Calculated properties

Compound & Space group & Case & Theory & Remark & Result \\
\hline
gaseous FeBr2(CO) & - & name: dibromo(carbonyl)iron & PBE0-D3(BJ)//ωB97X-D3(BJ) & not checked against measurements & vertical ionization energy 9.30 eV; IP_ad 9.14 eV; electron affinity E(optimized neutral) − E(optimized anion) 2.61 eV; E(neutral) − E(anion) at the anion's equilibrium geometry 3.14 eV \\
amorphous Al2O3 with 7.2 OH per nm² & - & surface O atom (bonded to H and 2 Al; donating an H bond to O; 3.1 Å below the adsorbate-free surface's top heavy atom) beside intact adsorbed NH, coverage 0.90 per nm² & HSE06 ΔSCF on r²SCAN+rVV10 geometries & one small patch, and a learned potential made the glass; the surface is metastable, as it has a lower form; at best metastable, as a reacted form is lower; a bond of the surface opens & O 1s BE (vs. E$_{vac}$ of the adsorbate-free surface, one-point calibration to experiment) 537.02 eV; O 1s binding energy shift relative to the substrate peak 1.03 eV \\
MgCp2 adsorbed on Ru(0001), with a quarter layer of O in hcp hollows (2×2) & - & non-dissociative adsorption, θ = 0.99 nm⁻² & rev-vdW-DF2 & partly dissociated, with a bond stretched by over 18% & shortest Mg_ads–O_surf bond distance 1.99 angstrom \\
the reaction W((CH3)3CN)2(N(CH3)2)2(g) → W(s) + 3/2 CH3C(CH2)CH3(g) + 2 CH3NCH2(g) + 2 HCN(g) + 3 H2(g) & - & - & rev-vdW-DF2 & this method missed its lab check, putting depositions too far uphill & electronic contribution to the reaction energy 7.47 eV; Δ$_{r}$G at 200 °C, p$_{i}$ = 1 bar for every gas 1.12 eV; Δ$_{r}$G at 300 °C, p$_{i}$ = 1 bar for every gas 0.01 eV; Δ$_{r}$G at 400 °C, p$_{i}$ = 1 bar for every gas -1.10 eV \\
amorphous In-Zn mixed oxide with a molar In-to-Zn ratio of 1:3 & - & In atom (bonded to 6 O; 3.58 Å from the defect) at an O vacancy holding one H (charge +1; as H on metal; the missing O was bonded to 1 In and 3 Zn; nearest metals In at 1.9 Å, Zn at 2.0 Å, Zn at 2.0 Å, Zn at 2.3 Å and Zn at 3.4 Å) & LAK on r²SCAN geometries & such values missed their lab check, which had only other elements; a learned potential made the glass; includes a lasting rearrangement of the glass & ¹¹⁵In NMR quadrupolar coupling parameter C_Q 199 MHz \\
4H-SiC & - & C-site F, quasi-cubic C site, spin moment 1 μB in charge state +2 and 0 μB in charge state +1 & DD-r²SCAN & one charge is never the lowest (negative U) & total mass-weighted distortion ΔQ (+2/+1) 2.74 amu^½ Å; maximum atomic displacement between charge states +2 and +1 0.31 angstrom \\
ZrF$_{4}$(s) & C2/c & etch reaction ZrF4(s) + 3 HI(g) → ZrFI3(g) + 3 HF(g) & r²SCAN+rVV10 & - & overall reaction energy per atom removed 3.48 eV \\
a-InGaZnO$_{4}$ obtained at a quenching rate of 270 K ps⁻¹ & - & Zn atom (neighbours O at 1.87, 2.10, 2.21 and 2.30 Å; H at 1.67 Å; nearest metal Zn at 2.62 Å; 1.67 Å from the defect) at interstitial H (charge -1; as H on metal; nearest metals Zn at 1.7 Å, Zn at 1.7 Å, Zn at 2.4 Å, Zn at 2.5 Å and Zn at 3.0 Å) & HSE06 on r²SCAN geometries & such values missed their lab check; a learned potential made the glass; usually not the lowest form at this charge; the sign means little, as η is near 1 & C_Q(⁶⁷Zn) -37.6 MHz; EFG asymmetry parameter η 0.94 \\
aqueous C10H12N2O8⁴⁻ & - & singlet; ligand, in any protonation state: ethylenediaminetetraacetate & ωB97M-V/SMD//B3LYP-D4 with 12 explicit outer waters & - & average net IAO charge on all outer waters combined -1.11 e \\
substitutional Hf at the Ta site 4.2 Å below the Si-terminated TaSi$_{2}$(10$\bar{1}$2) surface & - & - & rev-vdW-DF2 & this method missed its lab check on pure metals & Hf-for-Ta substitution energy vs. solid hafnium and tantalum -0.03 eV \\
thermal ALD of Co on Co(0001) from CoCl2, then NH3, then H2 & - & doses: 10 Pa for 2 s then 100 Pa for 10 s then 100 Pa for 10 s, with 5 s purges & a mean-field microkinetic model on rev-vdW-DF2 (worse than guessing on published processes) & this model missed its lab check; growth may be false or begin too cold, as the functionals may put it too far downhill; self-limited growth & net Co growth per cycle at 300 °C 0.95 atoms/nm² \\
Be/Hf co-substituted wurtzite AlN with cation-site fractions of 4.17% Be and 4.17% Hf & - & fully relaxed, single Al$_{44}$Be$_{2}$Hf$_{2}$N$_{48}$ SQS, single domain & r²SCAN+rVV10 & not checked against measurements & piezoelectric tensor element e33 1.64 C/m2; piezoelectric tensor element e31 -0.59 C/m2; piezoelectric tensor element e15 -0.29 C/m2; effective piezoelectric stress coefficient e$_{31}$,f of a clamped film -1.12 C/m2 \\
AsH$_{3}$ on the fluorinated β-Ga$_{2}$O$_{3}$(010) surface carrying 2.9 terminal and 8.7 bridging F atoms per nm² & - & non-dissociative adsorption, θ = 0.73 nm⁻² & r²SCAN+rVV10 & the surface is metastable, as it has a lower form; a bond of the surface opens & shortest As_ads–Ga_surf bond distance 2.45 angstrom; largest adsorption-induced change in As-H bond length -0.029 angstrom \\
EtOH adsorbed on amorphous SiO2 with 2.1 OSiMe3 and 2.1 OH per nm² & - & non-dissociative adsorption, θ = 0.69 nm⁻² & HSE06-D3//r²SCAN+rVV10 & not checked against measurements; distant slab atoms move, so it may depend on the cell's size; one small patch, and a learned potential made the glass; the surface is metastable, as it has a lower form & adsorbate binding energy E$_{b}$ (more negative = stronger binding) -0.77 eV \\
pristine Rh(111) & - & O atom (bonded to C; one of 2 alike) of intact adsorbed CoCp(CO)2, θ = 1.01 nm⁻² & PBEsol ΔSCF on r²SCAN+rVV10 geometries & its lab check passed, but had no case like this; at best metastable, as a reacted form is lower & O 1s core-electron binding energy (CEBE) from E$_{F}$ on a scale anchored to one measured line 531.18 eV \\
gaseous Ni(MeCp)2⁻ & - & doublet, anion of: bis(methylcyclopentadienyl)nickel & ωB97X-D3(BJ) & - & energy of zero-point vibrations 5.967 eV \\